additional N atom in a-Ru₇₂B₂₈, in one cell, at the highest saddle of the easiest endless path, with nearby atoms Ru 1.88, Ru 1.90, Ru 1.93, Ru 1.97, Ru 2.32 Å away by r²SCAN (remark: a learned potential made the glass; no mode is imaginary here, as the unstable one also moves the host) => vibrational frequency of N in the fixed host (lowest of three modes) 348 cm⁻¹, vibrational frequency of N in the fixed host (middle of three modes) 577 cm⁻¹, vibrational frequency of N in the fixed host (highest of three modes) 769 cm⁻¹